* B₅P₂AsSb₂ (C2): DFT (r2SCAN) static k value 11
* TiCr5 (C2/m): DFT (r2SCAN) volume per atom 12 Å³/atom
* Sr₂AgAuNi₂Si₄ (C222): SevenNet-l3i5 (machine-learned potential) E_f -0.4 eV atom⁻¹
* Cs3RbAu2As2 (Pm): MACE-MPA-0 (machine-learned potential) (remark: doubtful: it relaxed to a cell whose proportions differ from the given one's by over 8%) lowest zone-centre optic mode frequency (negative when imaginary) 17.99 cm⁻¹
* MoWCo₆ (Cmmm): DFT (r2SCAN) (remark: doubtful) VRH shear modulus G 131.2 GPa, E_VRH 338.4 GPa, Γ-point frequency of the computational cell's topmost phonon branch 276.3 cm⁻¹, mixing enthalpy with respect to I4/mmm MoCo₃ and I4/mmm WCo₃ 0.075 meV/atom, Hill-averaged Poisson ratio 0.289, speed of sound (longitudinal, polycrystalline) 6.218 km/s
* FeNi₂Te₄ (C2/m), +3% isotropic strain within the (001) plane: r2SCAN+rVV10 density of states N(E) averaged over approximately E_F ± 0.2 eV 0.712 states/eV per atom, energy difference ΔE with respect to the unstrained lattice 17.60 meV/atom, mean in-plane stress σ_∥ (positive = tensile) 4.521 GPa
* LuZnGa₃ (I4mm): DFT (PBEsol) volume per atom 18 Å³/atom
* BaCaAu₂Zn₂ (C2/m): OFR2 density of states N(E) averaged over approximately E_F ± 0.4 eV 0.581 states/eV per atom
* LiFeCl₆ (P1̄), keeping the LiRuCl₆ lattice: M08-SO net spin moment 0.0 Bohr magnetons per atom
* AlGa3N3As (Cm): SevenNet-0 (machine-learned potential) lowest zone-centre optic mode frequency (negative when imaginary) 68.36 cm⁻¹
* Pt₂Cu₅Ni (I4/mmm), -1% isotropic strain within the (100) plane: DFT (r2SCAN) (remark: without LO-TO splitting) ω_max(Γ) 266 cm⁻¹
* Sr₂CaAu₃Si₆ (C2/m): optB86b-vdW density of states N(E) averaged over approximately E_F ± 0.4 eV 0.278 states/eV per atom